rhombohedral BTO, Cr$_{\mathrm{i}}$ defect
functional: HSE06
emission bandwidth at 300 K for electron capture by a center of charge +3: 0.65 eV

Ba2Y2O5 (C2/m), Ba vacancy
functional: r2SCAN with HSE06 band edges
remark: further charges may be stable
emission bandwidth at 300 K for electron capture by a center of charge -1: 0.58 eV

LiGeBO$_4$ (I$\bar{4}$), V$_{\mathrm{Li}}$ defect
functional: r2SCAN with HSE06 band edges
remark: further charges may be stable
emission bandwidth at 300 K for electron capture by a center of charge 0: 0.87 eV

indium gallium zinc oxide (ZnInGaO$_4$) (R3m), Ag$_{\mathrm{In}}$ defect
functional: HSE06
full width at half maximum of the emission band at 300 K for hole capture at charge -1: 0.55 eV

LaV$_2$O$_9$I (Pbcm), Mo$_{\mathrm{V}}$ defect, Wyckoff 4d, x = 0.18, y = 0.77, z = 0.25
functional: r2SCAN with HSE06 band edges
remark: further charges may be stable
full width at half maximum of the emission band at 300 K for hole capture at charge 0: 0.58 eV

2H delafossite silver aluminum oxide, Al$_{\mathrm{i}}$ defect
functional: r2SCAN with HSE06 band edges
remark: further charges may be stable
emission bandwidth at 300 K for electron capture by a center of charge +2: 0.41 eV

Pt$_2$RbS$_3$ (R$\bar{3}$m), As$_{\mathrm{S}}$ defect
functional: r2SCAN with HSE06 band edges
full width at half maximum of the emission band at 300 K for hole capture at charge -1: 0.27 eV

B-Ta2O5 (C2/c), Au on Ta's site
functional: r2SCAN with HSE06 band edges
emission bandwidth at 300 K for electron capture by a center of charge -1: 0.70 eV

ordered Cd$_{0.75}$Zn$_{0.25}$S (P$\bar{4}$3m), V$_{\mathrm{Cd}}$ defect
functional: r2SCAN with HSE06 band edges
remark: further charges may be stable
emission bandwidth at 300 K for electron capture by a center of charge -1: 0.40 eV

ordered Sc$_{0.25}$Ga$_{0.75}$N (Cm), C$_{\mathrm{N}}$ defect, position 2a, x/a = 0.31, y/b = 0, z/c = 0.3
functional: HSE06
emission bandwidth at 300 K for electron capture by a center of charge 0: 0.50 eV

In3AlP4 (P-43m), In vacancy
functional: r2SCAN with HSE06 band edges
emission bandwidth at 300 K for electron capture by a center of charge -1: 0.24 eV

aluminum tetraoxycarbide (Al$_4$CO$_4$) (Cmc2$_1$), O$_{\mathrm{C}}$ defect
functional: r2SCAN with HSE06 band edges
full width at half maximum of the emission band at 300 K for hole capture at charge +1: 0.86 eV